DFT results

formula  space group  theory  result  experiment
α-Sn2P2O7  P21/c  an optimally tuned hybrid (PBE-based)  tuned short-range Hartree–Fock exchange fraction 48.1 %; Wannier spread Ω of the orbital used for tuning 1.87 Å²  -
monoclinic Cr3OsO6(OH)2  C2/m  r²SCAN  largest atomic magnetic moment 2.46 μ_B  -
UTa2NbC4  R-3m  r²SCAN  cell volume per atom 12.0 Å³/atom  -
rhombohedral MnVF6  R-3  GGA-PBE  cell volume per atom 14.4 Å³/atom  -
tetragonal MgNi2Si2  I4/mmm  r²SCAN  density ρ 4.75 g cm⁻³; formation energy ΔEcp relative to the most competing phases 51 meV atom⁻¹; cohesive energy 4.47 eV/atom; density of states at the Fermi level 0.47 per eV per atom  -
MgCu2-type ScAl2  -  GGA-PBE  shear modulus 70 GPa; Young's modulus of elasticity 165 GPa  -
La4ScMg3  Cmmm  GGA-PBE  shear modulus 19 GPa; Young's modulus of elasticity 48 GPa  -
monoclinic LuCrF5  C2/c  r2SCAN+U+rVV10  density ρ 4.87 g cm⁻³; formation energy ΔEcp relative to the most competing phases 123 meV atom⁻¹  -
cubic Mn3Co3Al2  Pn-3m  r²SCAN  cell volume per atom 12.0 Å³/atom  -
rhombohedral Rb3As7  R3m  HSE  calculated Eg (direct) 1.77 eV  -
hexagonal CoReCl6  P-6  r2SCAN+U+rVV10  largest atomic magnetic moment 2.59 μ_B; saturation magnetic polarisation Js 0.00 T; energy gain of the FM state over the most stable alternative spin configuration -67 meV per magnetic atom  -
trigonal Cs4Fe4O9  P-3  r2SCAN+rVV10  ΔEf -1.70 eV/atom  -
tetragonal RbEuAu5Ge3  P4/nmm  the learned potential PET-OMATPES, at its own relaxed structure and not DFT's  MLIP-optimized volume 22.37 Å³/atom; formation energy of the structure optimised solely with a machine-learnt potential -0.371 eV/atom; MLIP hull distance at the MLIP-optimized geometry 55 meV atom⁻¹  -
monoclinic SnAs2O7  C2  r2SCANh  calculated band gap 4.29 eV  -
orthorhombic neodymium oxide (Nd2O3)  Cmc21  r²SCAN  ΔEf -3.59 eV/atom  Nd2O3 (A-type hexagonal, P-3m1): formation enthalpy -1810 kJ/mol (298 K)
Rb5Fe3Cl12  P1  r2SCAN+U+rVV10  ΔEf -1.72 eV/atom  -
rhombohedral ZnFeScO4  R3m  r2SCAN+U+rVV10  calculated Eg (direct) 2.09 eV  -
hexagonal Gd2Os3Ir  P63/mmc  r²SCAN  net magnetization 2.27 μB/atom  -
orthorhombic lead bismuth oxyiodide (PbBiO2I)  Cmcm  r2SCAN+rVV10  density ρ 8.59 g cm⁻³; cohesive energy 3.83 eV/atom  -
monoclinic LiLaAs2  P21/m  r²SCAN  shear modulus 42.5 GPa; Young's modulus of elasticity 104 GPa  -
cubic ScNbRu2  Fm-3m  GGA-PBE  density ρ 8.76 g cm⁻³; formation energy ΔEcp relative to the most competing phases -171 meV atom⁻¹; cohesive energy 6.68 eV/atom; density of states at the Fermi level 0.14 per eV per atom  -
triclinic Cs2RbAs7  P1  HSE  calculated band gap 1.80 eV  -
orthorhombic InAl2Sb3  Imm2  r2SCAN+rVV10  calculated band gap 1.29 eV  -
rhombohedral NiGaV3Se8  R3m  r²SCAN  ΔEf -0.79 eV/atom  -
cubic LiPaN2  Fm-3m  r²SCAN  net magnetization 0.00 μB/atom  -
monoclinic Li2SiTeO6  C2  r2SCAN+rVV10  shear modulus 46 GPa; Young's modulus of elasticity 122 GPa  -
tetragonal ordered PtSe0.5S0.5  P-4m2  HSE  cell volume per atom 20.1 Å³/atom  -
orthorhombic strontium monogermanide (SrGe)  Cmcm  r²SCAN  cell volume per atom 28.8 Å³/atom  -
tetragonal LaMgSi2  I41/amd  GGA-PBE  cell volume per atom 21.6 Å³/atom  -
rhombohedral HfZnPN  R-3m  r²SCAN  ΔEf -1.08 eV/atom  -
triclinic MnVO3(PO4)  P1  r2SCAN+U  cell volume per atom 11.5 Å³/atom  -
tetragonal ThFe2Si2  I4/mmm  GGA-PBE  net magnetization 0.00 μB/atom  -